Calculated properties

According to r²SCAN, intermetallic CsPtSn$_{2}$ (Cmcm) has a DOS(E$_{F}$) of 0.43 per eV per atom. At the r2SCAN+rVV10 level, Sn$_{4}$AsTeSe$_{2}$ (P2/m) shows a DOS(E$_{F}$) of 0.33 per eV per atom. According to r²SCAN, Ni12InSn3 (P4/mmm) has a DOS(E$_{F}$) of 0.63 per eV per atom. According to r²SCAN, intermetallic Mg$_{2}$Ag$_{3}$Ga$_{3}$ (Pmmm) has a DOS(E$_{F}$) of 0.29 per eV per atom. At the r²SCAN level, the strontium platinum zinc silicide Sr$_{2}$Pt$_{4}$ZnSi$_{3}$ (P-4m2) shows a DOS(E$_{F}$) of 0.50 per eV per atom. At the r²SCAN level, intermetallic PdZnAl$_{3}$ (Cmce) shows a DOS(E$_{F}$) of 0.26 per eV per atom. According to r²SCAN, intermetallic Nb$_{7}$Ga$_{3}$ (C2/m) has a DOS(E$_{F}$) of 0.61 per eV per atom. At the r²SCAN level, Ni4AlSi2 (P21/m) shows a DOS(E$_{F}$) of 0.40 per eV per atom. According to r²SCAN, BaCu2GaAl2 (Cmcm) has a DOS(E$_{F}$) of 0.21 per eV per atom. According to r²SCAN, intermetallic Pd$_{3}$Zn (Pm-3m) has a DOS(E$_{F}$) of 1.00 per eV per atom. At the r2SCAN+rVV10 level, intermetallic BaSn$_{2}$Bi (Cmcm) shows a DOS(E$_{F}$) of 0.57 per eV per atom. According to r²SCAN, PdAuSe4 (C2/m) has a DOS(E$_{F}$) of 0.35 per eV per atom. At the r²SCAN level, the barium calcium gallium silicide BaCaGa$_{2}$Si$_{2}$ (P6$_{3}$/mmc) shows a DOS(E$_{F}$) of 0.37 per eV per atom. According to r²SCAN, intermetallic LaAg$_{3}$Ga$_{2}$ (C2/m) has a DOS(E$_{F}$) of 0.53 per eV per atom. At the r²SCAN level, Y2ScAl (Imm2) shows a DOS(E$_{F}$) of 0.94 per eV per atom. At the r²SCAN level, Hf3Fe2Pd2As4 (Pm) shows a DOS(E$_{F}$) of 0.16 per eV per atom.